Crystal; Space group; System; Functional; Remark; Result
amorphous InGaZnO4 with a surface OH density of 6.9 nm⁻²; -; "band of the bend of OH bonded to In and Zn (the higher in wavenumber of 2 such; one mode per cell) at the reacting site after the step O-H* + O-SiH2(NEt2)* → (O)2SiH2* + HNEt2 (earlier: SiH2(NEt2)2 binds at O-H and loses NEt2 as HNEt2), 1.2 nm² cell"; PBEsol; "not checked against measurements; one small patch, and a learned potential made the glass; the product may have lower forms; rough, from few k-points"; infrared intensity (per cell, summed over both in-plane directions) 98 km/mol
interstitial H near the interface of Si2N2O on Si(001); -; 2.7 Å into the Si from interface 1, bonded to 1 N at charge +1, bonded to 1 Si at charge -1, Fermi level at the VBM of Si, against H2 molecules; HSE06; "one site in one model; its depth differs with its charge; not checked against measurements"; formation energy (charge +1) 0.13 eV
ZnTe (zinc telluride); -; Ag interstitial (Ag_i), with the pure elements as reservoirs; r2SCAN+rVV10 with HSE06 band edges; "a lower state may be missing; not checked against measurements"; "formation energy with Fermi level in mid gap 1.47 eV; most stable charge with Fermi level in mid gap 1 e"
Si0.5Ge0.5(100)-(2×1), with one H on each dimer atom; -; etch step (*Ge)(*Si)(*SiH)GeH + H2O(g) → (*Ge)(*SiH)GeH(OH) + *SiH (H2O breaking the Ge-Si back bond), at the Ge that starts bonded to H at 1.54, Si at 2.40, Si at 2.46 and Ge at 2.44 Å, whose 2.40 Å bond breaks, 1.22 nm² cell; r2SCAN+rVV10; one random arrangement of the alloy; "zero-point correction to the activation barrier (from the adsorbed state) -0.07 eV; zero-point correction to the transition-state energy (relative to the separated reactants) -0.02 eV; zero-point correction to the adsorption energy before reaction 0.05 eV; zero-point correction to the reaction energy (from the separated reactants to the product) -0.01 eV"
amorphous InGaO_x (In/Ga = 1/1); -; "O atom (bonded to 3 In; to 3 In and 1 Ga without the defect; 2.26 Å from the defect) at an O vacancy with one H 3.2 Å away (charge -1; as H on metal; the missing O was bonded to 3 In and 1 Ga; the metals nearest to the vacant site are Ga at 1.7 Å, In at 1.8 Å, In at 2.5 Å, Ga at 3.6 Å and Ga at 3.7 Å)"; r2SCAN; "such values missed their lab check; a learned potential made the glass; metals trap two of the electrons, and in HSE06 such forms are almost never as stable as charge +1"; "quadrupole coupling C_Q of ¹⁷O 3.96 MHz; field-gradient asymmetry η 0.15"
near-interface O interstitial at HfO2 on GaN(0001); -; 4.4 Å into the amorphous HfO2 from interface 2, the N face, (000-1), of GaN against HfO2, bonded to 3 Hf + 1 O at charge 0, bonded to 4 Hf at charge -2; TASK; "one site in one model; shallow levels aren't counted; includes a wider rearrangement of the stack"; "stable charge with the Fermi level at the VBM of GaN 0.00 e; stable charge with the Fermi level at the CBM of GaN -2 e"
N5Ta4; I4/m; Ru substitutional on Ta (RuTa); r2SCAN; not checked against measurements; solution energy (against bulk Ru and bulk Ta) 3.74 eV
initially clean Nb(110) after adsorption of 3.3 I atoms per nm²; -; removal of one surface atom as NbI3(g), 0.92 nm² cell; rev-vdW-DF2//r2SCAN+rVV10; "not checked against measurements; an upper bound"; removal energy (at the easiest site found, with any ligands taken from the surface) 9.88 eV
Ni3Al (trinickel aluminide); Pm-3m; Br_i migration, on the way Br takes a site of Ni and pushes that atom out, under 1 bar each of HBr and H2, as if the solution stayed dilute and no compound formed; r2SCAN + harmonic transition-state theory; "not checked against measurements; run without spin, though r2SCAN would give the crystal moments; the small cell strains the interstitial, raising its energy; the small cell strains the saddle, raising its energy"; "log10 of the permeability in atoms/(m s) (100 °C) -79.4; log10 of the permeability in atoms/(m s) (400 °C) -36.5; log10 of the permeability in atoms/(m s) (800 °C) -16.6"
MgZn3Se4; P-43m; interstitial Si, an ordered alloy, with the pure elements as reservoirs; HSE06; "a lower state may be missing; not checked against measurements"; "formation energy with Fermi level in mid gap 3.42 eV; most stable charge with Fermi level in mid gap 2 e; formation energy with Fermi level at valence band top (charge +2) 0.79 eV; formation energy with Fermi level at valence band top (charge +1) 2.34 eV; formation energy with Fermi level at valence band top (charge 0) 3.95 eV"
initially bare Al(111), then modified (added H: 29.0 per nm²); -; recoil ejection of Al from the surface, kick along the outward normal to the Al atom, which has 6 Al-H and 1 Al-Al bonds to the surface and lies 1.93 Å below the highest atom, 0.83 nm² cell at 0 K, one trajectory after a recoil of 6.317 eV, the departing fragment being the kicked atoms with any ligands that hung on them, less any that have broken away; r2SCAN molecular dynamics; -; "kinetic energy of the departing fragment along the normal (at 8.21 fs) 5.19 eV; kinetic energy of the departing fragment along the normal (at 17.69 fs) 3.94 eV; kinetic energy of the departing fragment along the normal (at 27.1 fs) 3.39 eV; kinetic energy of the departing fragment along the normal (at 37.51 fs) 2.83 eV; kinetic energy of the departing fragment along the normal (at 48.7 fs) 1.88 eV; kinetic energy of the departing fragment along the normal (at 65.25 fs) 0.90 eV"
O vacancy decorated with 2 F atoms in the interfacial region of orthorhombic HfO2(100) on amorphous SiO2; -; 0.7 Å into the orthorhombic HfO2 from interface 1; HSE06; one site in one model; "net spin moment (charge state -1) 1 μB; largest Hirshfeld spin of one atom, on Hf (charge state -1) 0.36 μB"